Simulation summary

When vacancy on a fourfold site neighboring Sc in HfO2 for Δμ(O) = −4.1 eV is calculated with VASP (PBEsol, Makov-Payne), the relaxation energy for the first trapped electron is 1.07 eV and the E_opt of the first trapped electron is 2.54 eV.